compound & space group & case & functional & remark & result \\
\hline
Ag1 S2 & Pa$\bar{3}$, #205 & - & r2SCAN & - & density of states within about 0.4 eV of the Fermi level 0.460 states/eV per atom \\
Nb1 Ti5 & Amm2, #38 & (110) surface, 7.8 Å thick film & r2SCAN & - & density of states within about 0.2 eV of the Fermi level 1.226 states/eV per atom \\
InGa6As7 & R3m & neutral Ga vacancy (site 1 of 6), 42-atom cell & LDA & doubtful: the moment doesn't fit the electron count, so bands are partly filled on this k-mesh & net spin moment of the cell 0.617 μB; largest spin moment on one atom 0.083 μB \\
Mn1 Na2 Se4 Si1 & P$\bar{4}$, #81 & neutral antisite Mn on the Na sublattice (Mn$_\text{Na}$) (site 1 of 3), supercell of 32 atoms & r2SCAN+rVV10 & doubtful: the moment doesn't fit the electron count, so bands are partly filled on this k-mesh & net spin moment of the cell 4.3 μB; largest spin moment on one atom 4.380 μB \\
As1 P1 Pd6 Pt2 & Cm, #8 & - & PET-MAD-S 1.6 (machine-learned potential) & - & transverse speed of sound in a polycrystal 1.971 km/s; elastic Debye temperature 264.5 K \\
Co1 Sc2 Si2 & C2/m, #12 & neutral Sc vacancy (V$_\text{Sc}$) (6-fold site), supercell of 30 atoms & PBEsol & - & density of states within about 0.4 eV of the Fermi level 0.635 states/eV per atom \\
Pt3GaO8 & R-3m & Hg substituting for Ga, 1 in 4 & BEEF-vdW & doubtful: it includes the strain energy of another functional's geometry & substitution energy 5.34 eV \\
Ge2 S3 Se5 Sn2 & Pm, #6 & free-standing 2D crystal, 2 monolayers & PBEsol+D3(BJ) & doubtful & ionization potential 6.07 eV \\